## SrCa2Ir (space group Cmcm), (001) facet, 9.2 Å film
HSE06 results
remark: doubtful: it includes the strain energy of another functional's geometry
E_surf: 0.45 J/m²

## Zr2ZnIn (space group I4/mmm), (100) surface, 4.3 Å film
r2SCAN+SOC results
remark: doubtful: it includes the strain energy of another functional's geometry
E_surf: 1.49 J/m²

## ScHfRuCo (space group F-43m), (110) surface, 6.7 Å film
r2SCAN+rVV10 results
E_surf: 2.55 J/m²

## Sc6PtCu5 (space group Cmmm), (010) surface, 6.8 Å film
HSE06 results
remark: doubtful: it includes the strain energy of another functional's geometry
E_surf: 1.43 J/m²

## Y2GaTe (space group Cmcm), (001) surface, 10.3 Å film
MS-PBEl results
remark: doubtful: it includes the strain energy of another functional's geometry
E_surf: 1.01 J/m²

## YScPd2 (space group Fm-3m), (110) surface, 4.8 Å film
HSE06 results
remark: doubtful: it includes the strain energy of another functional's geometry
E_surf: 1.00 J/m²

## CoPtCu4 (space group P-3m1), (10-10) surface, 4.5 Å film
LDA results
remark: doubtful: it includes the strain energy of another functional's geometry
E_surf: 2.49 J/m²

## Pd3Cu2 (space group P4/mmm), (110) facet, 7.7 Å film
HSE06 results
remark: doubtful: it includes the strain energy of another functional's geometry
E_surf: 1.46 J/m²

## CaLaInGa (space group F-43m), (110) facet, 10.7 Å film
r²SCAN results
E_surf: 0.75 J/m²

## HfAuIn (space group Cmcm), (001) facet, 6.8 Å film
r²SCAN results
E_surf: 1.33 J/m²

## V4CrCo (space group P4/mmm), (110) surface, 8.2 Å film
HSE06 results
remark: doubtful: it includes the strain energy of another functional's geometry
E_surf: 2.99 J/m²

## SrLaO4 (space group Cm), (010) facet, 8.1 Å film
BLYP results
remark: doubtful: it includes the strain energy of another functional's geometry
E_surf: 0.71 J/m²

## ZrAu2 (space group I4/mmm), (100) facet, 5.3 Å film
MACE-MPA-0 (machine-learned potential) results
E_surf: 1.51 J/m²

## CaGeO3 (space group C2/c), (001) facet, 5.4 Å film
SevenNet-0 (machine-learned potential) results
E_surf: 0.79 J/m²

## Ni8InSn2 (space group Immm), (001) facet, 5.5 Å film
LDA results
remark: doubtful: it includes the strain energy of another functional's geometry
E_surf: 2.19 J/m²

## WTiSiC3 (space group P3m1), (11-20) facet, 7.9 Å film
r²SCAN results
E_surf: 1.99 J/m²

## orthorhombic perovskite SrNbO3, (100) facet, 8.5 Å film
SevenNet-0 (machine-learned potential) results
E_surf: 0.91 J/m²

## Pt3Si (space group Pnma), (001) facet, 8.3 Å film
PET-OMAD-S (machine-learned potential) results
E_surf: 1.91 J/m²

## Cr2ZrS4 (space group C2/m), (001) facet, 10.8 Å film
BEEF-vdW results
remark: doubtful: it includes the strain energy of another functional's geometry
E_surf: 0.37 J/m²

## Zn2Ga2Al3 (space group C2/m), (100) surface, 5.7 Å film
HSE03 results
remark: doubtful: it includes the strain energy of another functional's geometry
E_surf: 0.74 J/m²

## YWN3 (space group C2/m), (010) surface, 7.1 Å film
SevenNet-0 (machine-learned potential) results
E_surf: 0.95 J/m²

## CuSn2 (space group Pnma), (001) facet, 11.7 Å film
r2SCAN+SOC results
E_surf: 0.41 J/m²

## NbRu5Si4 (space group P4/mmm), (110) facet, 4.1 Å film
GGA-PBEsol results
E_surf: 2.30 J/m²

## Ti3SiC (space group Pnma), (001) surface, 5.9 Å film
r2SCAN+D3(BJ)-ATM results
E_surf: 2.73 J/m²

## Ta2TiO6 (space group P42/mnm), (001) facet, 4.4 Å film
r2SCAN+rVV10 results
remark: doubtful: it includes the strain energy of another functional's geometry
E_surf: 2.36 J/m²

## PdSe (space group R3m), (11-20) facet, 5.3 Å film
r²SCAN results
E_surf: 0.51 J/m²

## Cu2HfSe3 (space group C2/m), (110) surface, 7.5 Å film
r²SCAN results
E_surf: 0.53 J/m²

## SrHfSb2 (space group R-3m), (11-20) facet, 4.2 Å film
GGA-PBEsol results
E_surf: 0.69 J/m²

## Pt2CuZn (space group I4/mmm), (100) facet, 7.9 Å film
GGA-PBEsol results
E_surf: 2.00 J/m²

## Pb5HgTe6 (space group C2/m), (010) facet, 6.8 Å film
r²SCAN results
E_surf: 0.46 J/m²

## PdPt3Ge2 (space group Pmc21), (010) surface, 15.2 Å film
r²SCAN results
E_surf: 1.22 J/m²

## RhPt4 (space group R-3m), (10-11) facet, 7.1 Å film
SOGGA results
remark: doubtful: it includes the strain energy of another functional's geometry
E_surf: 2.45 J/m²